Relaxed structures from a DFT study of the reaction OH* + H* → H2O(g) (recombinative desorption) at an adatom and the nearest rest atom (N-H and Al-OH) on otherwise H-covered AlN(0001)-2×2 with N adatoms

They can include metastable forms and reference structures, such as a clean host or a free molecule. Learned potentials proposed many of the starting structures, and made any amorphous part.

A slab (Al48B3F9H15N51O), relaxed in r2SCAN+rVV10 with the first 45 atoms held:
127
Lattice="10.7519 0 0 -5.3759 9.3114 0 0 0 25" pbc="T T F"
F 3.006 1.156 6
F 8.248 2.026 6
F -0.502 3.026 6
F -2.37 4.259 6
F 2.872 5.129 6
F 4.874 6.13 6
F 3.006 7.363 6
F -2.504 8.233 6
F -0.502 9.234 6
B 3.584 0 6.457
B -1.792 3.104 6.457
B 3.584 6.208 6.457
H 8.96 0 6.987
H 0.896 1.552 6.987
H 6.272 1.552 6.987
H 3.584 3.104 6.987
H 0.896 4.656 6.987
H 6.272 4.656 6.987
H -1.792 6.208 6.987
H -4.48 7.76 6.987
H 0.896 7.76 6.987
N 3.584 0 7.997
N 8.96 0 7.997
N 0.896 1.552 7.997
N 6.272 1.552 7.997
N -1.792 3.104 7.997
N 3.584 3.104 7.997
N 0.896 4.656 7.997
N 6.272 4.656 7.997
N -1.792 6.208 7.997
N 3.584 6.208 7.997
N -4.48 7.76 7.997
N 0.896 7.76 7.997
Al 1.792 0 8.585
Al 7.168 0 8.585
Al -0.896 1.552 8.585
Al 4.48 1.552 8.585
Al 1.792 3.104 8.585
Al 7.168 3.104 8.585
Al -0.896 4.656 8.585
Al 4.48 4.656 8.585
Al -3.584 6.208 8.585
Al 1.792 6.208 8.585
Al -0.896 7.76 8.585
Al 4.48 7.76 8.585
N 7.172 0.007 10.467
N 9.852 1.545 10.474
N 4.484 1.559 10.463
N 1.796 3.11 10.467
N 7.164 3.097 10.474
N 4.476 4.649 10.474
N -0.892 4.663 10.464
N -3.58 6.213 10.466
N 1.788 6.201 10.474
N -0.899 7.752 10.473
N 4.483 7.766 10.463
N -3.588 9.305 10.474
Al 3.592 0.011 11.082
Al 0.895 1.551 11.066
Al 6.257 1.553 11.104
Al -1.785 3.115 11.084
Al 3.593 3.092 11.104
Al 0.882 4.657 11.103
Al 6.271 4.654 11.066
Al -1.784 6.196 11.103
Al 3.591 6.219 11.084
Al 0.895 7.759 11.066
Al 6.257 7.76 11.101
Al 3.593 9.3 11.104
N 0.897 1.554 12.918
N 6.272 4.658 12.918
N 0.898 7.763 12.918
N 3.6 0.023 12.976
N 6.247 1.551 12.992
N -1.779 3.128 12.982
N 3.595 3.081 12.993
N 0.871 4.656 12.992
N -1.78 6.187 12.992
N 3.598 6.231 12.982
N 6.246 7.757 12.987
N 3.597 9.29 12.993
Al 1.79 0.008 13.534
Al -0.882 1.555 13.543
Al 1.785 3.093 13.549
Al 7.162 3.118 13.54
Al 4.492 4.657 13.544
Al 1.788 6.222 13.54
Al 7.16 6.197 13.55
Al -0.882 7.764 13.544
Al 1.787 9.301 13.55
Al 4.479 1.55 13.714
Al -0.897 4.657 13.71
Al 4.481 7.759 13.714
N 1.78 0.025 15.37
N -0.857 1.558 15.388
N 1.77 3.073 15.393
N 7.15 3.137 15.382
N 4.511 4.655 15.388
N 1.776 6.242 15.382
N 7.148 6.179 15.391
N -0.86 7.765 15.386
N 1.78 9.284 15.393
N 4.481 1.554 15.834
N -0.896 4.659 15.835
N 4.481 7.761 15.833
Al 0.905 1.538 15.995
Al 6.269 4.657 16.018
Al 0.896 7.763 16.018
Al 6.458 1.555 16.144
Al 8.864 2.949 16.138
Al 1.081 4.663 16.138
Al 3.491 6.05 16.144
Al 8.876 0.164 16.154
Al 3.488 3.261 16.153
Al -1.886 6.374 16.151
Al -4.29 7.768 16.155
Al -1.891 9.153 16.155
N 8.071 1.562 17.335
N 2.681 4.658 17.335
N -2.68 7.753 17.331
H 6.266 4.643 17.65
H 0.901 7.751 17.649
O 1.022 1.321 17.726
H 8.051 1.559 18.348
H 2.694 4.674 18.348
H -2.7 7.787 18.343
H 0.691 1.9 18.411
